First-principles data

With r²SCAN ΔSCF on r²SCAN+rVV10 geometries, we obtain for a C atom (in C4H10GaO; bonded to 2 H, C and Ga) of the adsorbed product of the step O-GaEt2* + N2O → O-GaEt(OEt)* + N2 (earlier: GaEt3 binds at O-H and loses Et as C2H6) on hydroxylated β-Ga2O3(010), with 5.8 terminal OH and 5.8 bridging OH per nm² (coverage 0.73 per nm²) (remark: not checked against measurements; the product may have lower forms) a core-level C 1s binding-energy shift relative to C bonded to 2 H, C and Ga in gaseous GaEt3 of 0.18 eV, a ΔBE_initial(C 1s) vs C bonded to 2 H, C and Ga in gas-phase GaEt3 of 1.08 eV and a final-state (screening) part of the C 1s shift (relative to C bonded to 2 H, C and Ga in gaseous GaEt3) of -0.90 eV.
With LAK with a full core hole on r²SCAN geometries, we obtain for an O atom (neighbours In at 2.05 Å (which has 5 O), Zn at 2.05 Å (4 O), Zn at 2.06 Å (4 O), In at 2.16 Å (5 O); 2.5 Å from the defect) at an O vacancy (charge +2; the missing O was bonded to 2 In and 2 Zn; nearest metals In at 2.3 Å, In at 2.5 Å, Zn at 2.5 Å, Zn at 2.7 Å and Zn at 2.8 Å) in amorphous In-Ga-Zn oxide (In:Ga:Zn = 5:1:3) (1 eV broadening, energy scale calibrated to ZnO's measured peak) (remark: not checked against measurements; a learned potential made the glass; includes a lasting rearrangement of the glass) a peak absorption cross section at the oxygen K edge (1st peak out of 4) of 0.99 Mb, a σ_abs at O K-edge peak 2 of 4 of 1.05 Mb, an O K-edge NEXAFS cross section at the 3rd of 4 maxima of 0.68 Mb and a maximum cross-section of the 4th of 4 peaks in the O K-edge absorption spectrum of 0.63 Mb.
With transition-state theory on ωB97M-V//r²SCAN+rVV10, we obtain for the reaction SiH4(g) → SiH3* + H* (dissociative adsorption; SiH3 goes to the As atom and H to the Ga atom) at two top atoms that face each other across a trough (bare Ga and bare As) on clean GaAs(110) (1.35 nm² cell) (remark: r2SCAN+rVV10 missed its lab check on barriers) a log₁₀ of the rate of crossing the barrier from the gas, per free site, in s⁻¹, at p = 1 Torr and T = 400 °C of -0.5, a log₁₀ of the rate of crossing the barrier from the gas, per free site, in s⁻¹, at p = 1 Torr and T = 550 °C of 0.0, a log₁₀ of the rate of crossing the barrier from the gas, per free site, in s⁻¹, at p = 1 Torr and T = 700 °C of 0.3, a log10 of the rate constant in s⁻¹ from the adsorbed state at 400 °C of 6.2, a log10 of the rate constant in s⁻¹ from the adsorbed state at 550 °C of 7.1 and a log10 of the rate constant in s⁻¹ from the adsorbed state at 700 °C of 7.7.
Calculations on Zn_Hf in HZO in Pc, monoclinic (net spin 0 μB at charge 0 and 1 μB at charge -1) with hybrid DFT (HSE06) (remark: one charge is never the lowest (negative U); one vibration describes it poorly; from an extrapolated curve; such values missed their lab check) yield an electron–phonon coupling strength (Huang–Rhys factor) in charge state 0, from the geometry of charge state -1 of 39 and an electron–phonon coupling strength (Huang–Rhys factor) in charge state -1, from the geometry of charge state 0 of 130.
With rev-vdW-DF2//r²SCAN+rVV10, we obtain for SiMe2(NMe2)2 adsorbed on bare MgO(100) (coverage 0.71 per nm², intact) (remark: not checked against measurements) an adsorbate binding energy E_b (more negative = stronger binding) of -0.72 eV.
Calculations on interstitial La in amorphous HfSiO₄ (charge +1, Fermi level at mid-gap, mean over cells' lowest sites) with HSE06 on r²SCAN geometries (remark: not checked against measurements; a learned potential made the glass; charge or spin leaves the guest in some cells) yield a solution energy relative to an isolated La atom of -7.06 eV.
With r²SCAN+rVV10, we obtain for CF₂ adsorbate on a hydroxylated monoclinic ZrO₂(001) surface with a bridging OH coverage of 7.5 per nm² (coverage 0.93 per nm², intact) (remark: at best metastable, as a reacted form is lower in r2SCAN+rVV10) a shortest interfacial C-Zr bond, adsorbate C to substrate Zr of 2.26 Å, a shortest interfacial C-O bond, adsorbate C to substrate O of 1.39 Å, a min. d(H···F), H-bond with surface O-H as the donor of 1.67 Å and a largest Δd(C-F) on adsorption of 0.096 Å.
Calculations on a surface N atom (bonded to H and Si, and to Zr of the adsorbate; accepting an H bond from N; level with the adsorbate-free surface's top heavy atom) beside the adsorbed product of the step N-H* + Zr(NMe2)4 → N-Zr(NMe2)3* + HNMe2 on low-cristobalite SiO₂(101) covered with NH₂ at an areal density of 4.9 nm⁻² (coverage 0.61 per nm²) with HSE06 ΔSCF on r²SCAN+rVV10 geometries (remark: its lab check passed, but had no case like this; one of several forms of this termination; the surface is metastable, as it has a lower form; the product may have lower forms) yield a N 1s BE (vs. E_vac of the adsorbate-free surface, one-point calibration to experiment) of 401.22 eV.